First-principles data

When rutile-phase TiO<sub>2</sub> containing 2 La in place of Ti and 1 vacant O site per 16 formula units (relaxed to zero stress, lowest-energy configuration sampled, SG P1) is calculated with r2SCAN+rVV10 (remark: not checked against measurements; the rutile cell is partly reconstructed; the rutile cell can't hold a distortion that may lower it), the normalised weight w_O at the valence band edge is 0.98, the Ti weight at the conduction band minimum (CBM) is 0.94 and the O weight at the conduction band minimum (CBM) is 0.06.

We ran LAK on r2SCAN geometries on an In atom (with a share of the trapped electrons; neighbours O at 2.13, 2.15, 2.25 and 2.33 Å; nearest metal In at 2.96 Å; 1.65 Å from the defect) at an O vacancy (charge 0; the missing O was bonded to 3 In; nearest metals In at 1.7 Å, In at 1.9 Å, In at 2.0 Å, Zn at 3.1 Å and Zn at 3.4 Å) in reduced-density amorphous InGaZnO<sub>4</sub> (ρ = 4.75 g cm⁻³) (remark: such values missed their lab check, which had only other elements; a learned potential made the glass) and found that its C_Q(¹¹⁵In) is -212 MHz and its asymmetry parameter η of the electric field gradient tensor is 0.82.

We ran r2SCAN+rVV10 on a free-standing (101) film of 12 cation layers cut from polar orthorhombic (Pca21) Hf0.5Zr0.5O2 (polar axis c, Hf and Zr in alternate planes, with 3 H2O taken up on each face and 1 × (H⁺ taken off on the positive face and H⁺ added on the negative face) per 37 Å² cell) (remark: not checked against measurements) and found that its interlayer spacing between cation layers 1 and 2 (numbered from the positively polarized surface) is 1.642 Å, its interlayer spacing between cation layers 2 and 3 (numbered from the positively polarized surface) is 1.905 Å, its interlayer spacing between cation layers 3 and 4 (numbered from the positively polarized surface) is 1.781 Å, its interlayer spacing between cation layers 4 and 5 (numbered from the positively polarized surface) is 1.823 Å, its interlayer spacing between cation layers 5 and 6 (numbered from the positively polarized surface) is 1.814 Å and its interlayer spacing between cation layers 6 and 7 (numbered from the positively polarized surface) is 1.817 Å.

We ran RPBE//rev-vdW-DF2 on ethylcyclopentadienyl on the Rh(211) surface (cell cross-section 1.78 nm^2) (remark: not checked against measurements; at best metastable in rev-vdW-DF2; a forced packing, past saturation) and found that its E<sub>f</sub> per adsorbate at 4.5 nm⁻² (average, referenced to CH<sub>4</sub>(g) and H<sub>2</sub>(g)) is 8.93 eV.

When dissociative electron attachment to gas-phase TeI<sub>3</sub> yielding I⁻ and TeI<sub>2</sub> is calculated with ωB97M-V//ωB97X-D3(BJ) (remark: not checked against measurements), the thermodynamic threshold (T = 0 K) is -2.52 eV.

We ran optB88-vdW//rev-vdW-DF2 on CH<sub>3</sub>CH(CH<sub>3</sub>)CH<sub>3</sub> on Ru(10-15) (remark: the same calculation in rev-vdW-DF2 missed its lab check on binding energies) and found that its G<sub>ads</sub> (harmonic), 10 Pa, 200 °C is 0.39 eV, its G<sub>ads</sub> (harmonic), 10 Pa, 300 °C is 0.63 eV and its G<sub>ads</sub> (harmonic), 10 Pa, 400 °C is 0.86 eV.

We ran scalar-relativistic Hartree-Fock on a pair of neutral Na and La atoms in vacuum (lowest electronic state found, relative to the separated-atom limit) (remark: not checked against measurements) and found that its energy relative to the separated atoms at R = 1.8 Å is 8.500 eV, its energy relative to the separated atoms at R = 2 Å is 4.680 eV, its energy relative to the separated atoms at R = 2.2 Å is 2.672 eV, its energy relative to the separated atoms at R = 2.4 Å is 1.569 eV, its energy relative to the separated atoms at R = 2.6 Å is 0.922 eV and its energy relative to the separated atoms at R = 2.8 Å is 0.538 eV.

We ran DFT (r2SCAN) on vacancy-assisted Co migration in cubic TaC (space group Fm-3m, no. 225) (substituting for C, as a complex with a vacant C site) (remark: not checked against measurements) and found that its vacancy–solute binding energy, positive for attraction is 0.09 eV.

When the reaction Si3H8* → SiH3SiH2* + SiH3* on Si-terminated tetragonal MoSi2(112) precovered with 16.9 Si per nm² (cell cross-section 1.24 nm^2) is calculated with RPBE//rev-vdW-DF2 (remark: the layer has a lower arrangement that the search missed; the surface itself rearranges; counts from the reactant's rearranged layer), the E<sub>a</sub>,app (from the gas-phase reactant) is 1.27 eV and the transition-state destabilisation relative to the clean surface, both energies referenced to the gas (positive = less stable) is 0.24 eV.

When a (110) superlattice of rock-salt MgO and CaO (3 and 1 cation planes in turn, stress-free, space group Pmmm, pseudocubic axes a ≤ b) is calculated with PBEsol on r2SCAN+rVV10 geometries (remark: not checked against measurements), the site-averaged aa component of the O Born effective charge tensor is -2.09 e, the avg. O Born effective charge (BEC, bb component) is -2.09 e and the Born effective charge along c averaged over all O ions is -2.13 e.

We ran ωB97M-V//r2SCAN+rVV10 on Ta(OMe)5 adsorbed on hydroxylated α-Al2O3(0001), with 15.3 bridging OH per nm² (molecular adsorbate, areal density 0.73 nm⁻²) (remark: not checked against measurements; counts from the monomer, though the vapour can be largely dimers) and found that its E<sub>ad</sub> (negative values indicate attraction to the surface) is -1.88 eV.

We ran scalar-relativistic r2SCAN on a pair of neutral Li and S atoms in vacuum (spin-polarized (unrestricted), lowest state found) and found that its net number of unpaired spins at a separation of 0.25 Å is 1, its net number of unpaired spins at a separation of 0.3 Å is 1, its net number of unpaired spins at a separation of 0.35 Å is 1, its net number of unpaired spins at a separation of 0.4 Å is 1, its net number of unpaired spins at a separation of 0.45 Å is 1 and its net number of unpaired spins at a separation of 0.5 Å is 1.

We ran r2SCAN-D4//ωB97X-D3(BJ) on the gas-phase dissociative ionization e⁻ + ScHEt2 → ScEt2⁺ (rearranged) + H + 2 e⁻ (remark: not checked against measurements) and found that its thermodynamic threshold (T = 0 K) is 8.35 eV.

We ran PBE0-D3(BJ)//ωB97X-D3(BJ) on gaseous ZnMe(NHtBu) (name: (tert-butylamido)(methyl)zinc) (remark: not checked against measurements; the ion is at best metastable) and found that its adiabatic EA is -0.29 eV and its anion VDE is 0.37 eV.

When the decomposition of surface-bound SiH<sub>3</sub> to surface-bound SiH<sub>2</sub> and hydrogen adatom on Mo(111) is calculated with optB88-vdW//rev-vdW-DF2 (remark: not checked against measurements), the reaction energy for separately adsorbed reactants and products is -0.22 eV.

We ran PW6B95-D3(BJ)//ωB97X-D3(BJ) on the reaction of WF<sub>6</sub> with CH<sub>3</sub>OH to form W(CH<sub>3</sub>O)F<sub>5</sub> and HF in the gas phase (remark: the same calculation in ωB97M-V missed its lab check on activation energies) and found that its 298 K activation enthalpy for the singlet channel measured from the separated-reactant asymptote is 52.5 kJ mol⁻¹.

When the gas-phase reaction CrO2H2 → CrO2H + H is calculated with ωB97M-V//PBE0-D3(BJ) (remark: not checked against measurements), the ΔH<sub>diss</sub>(298 K) of the bond is 208.3 kJ mol⁻¹, the Gibbs free energy of reaction at 298 K and 1 bar is 171 kJ mol⁻¹, the Gibbs free energy of reaction at 500 K and 1 bar is 146 kJ mol⁻¹ and the Gibbs free energy of reaction at 700 K and 1 bar is 120 kJ mol⁻¹.

We ran DFT (r2SCAN) on the polar Pca2₁ phase of Hf<sub>0.5</sub>Zr<sub>0.5</sub>O<sub>2</sub> with 12.5 cat.% Ga and compensating vacancies on 3.12% of O sites (zero external stress, random alloy modelled by one Hf<sub>14</sub>Zr<sub>14</sub>Ga<sub>4</sub>O<sub>62</sub> SQS) (remark: not checked against measurements; the polar phase is strongly distorted) and found that its B<sub>H</sub> is 184 GPa and its G<sub>VRH</sub> is 82 GPa.

We ran rev-vdW-DF2 on H loss from Ta(NH<sub>3</sub>)F<sub>3</sub>* to give Ta(NH<sub>2</sub>)F<sub>3</sub>* and H* on the N-terminated (10-11) facet of epsilon-TaN and found that its N–H distance in the transition state, breaking bond is 1.41 Å, its ν<sub>imag</sub> of the transition state (magnitude, slab frozen) is 1358 cm-1, its net adsorbate charge at the transition state from Bader analysis is -0.15 e and its ZPE(TS) − ZPE(reactant state) is -0.22 eV.

When the gas-phase dissociative ionization e⁻ + Mg(OH)(OMe) → Mg(OH) + OCH3⁺ (rearranged) + 2 e⁻ is calculated with CCSD(T)//ωB97X-D3(BJ) (remark: not checked against measurements), the thermodynamic threshold (T = 0 K) is 11.31 eV.

When an unsupported Ø 1.31 nm nanowire with [100] axial orientation, made of cubic Ag (space group Fm-3m, no. 225) (32 atoms in one repeat length) is calculated with PBEsol on rescaled r2SCAN geometries (remark: this method missed its lab check on elements' work functions), the WF is 4.29 eV.

When an O atom (bonded to 2 In and 2 Zn at 2.01 to 2.23 Å) in a-InGaZnO (In:Ga:Zn = 1:3:6) (undefected host, quenched structure no. 1) is calculated with DFT (r2SCAN) (remark: such values missed their lab check; a learned potential made the glass), the ¹⁷O NMR quadrupolar coupling parameter C_Q is 3.23 MHz and the asymmetry parameter η of the electric field gradient tensor is 0.23.

We ran LAK on r2SCAN geometries on an O atom (bonded to 2 In and 2 Zn; 3.77 Å from the defect) at an O vacancy holding one H (charge +1; as H on metal; the missing O was bonded to 1 Ga and 2 Zn; nearest metals Ga at 1.8 Å, Zn at 2.0 Å, Zn at 2.3 Å, Zn at 2.9 Å and Zn at 3.2 Å) in a-InGaZnO (In:Ga:Zn = 5:1:3) (remark: such values missed their lab check; a learned potential made the glass) and found that its ¹⁷O NMR quadrupolar coupling parameter C_Q is 0.72 MHz.

We ran r2SCAN+rVV10 on a 2-atom Cu cluster on β-Si3N4(10-10) with 4.5 NH2 and 4.5 NH per nm² (lowest form found, unreacted with the surface) (remark: this method missed its lab check; may include a change of the surface itself) and found that its cluster binding energy per atom vs. separated adatoms on the surface (positive = bound) is 0.97 eV, its ΔE for detaching one adatom to infinite separation on the surface is 1.95 eV, its per-atom energy with the bulk metal as zero is 1.89 eV and its average binding energy per atom of the supported cluster, free-atom reference (positive = bound) is 2.24 eV.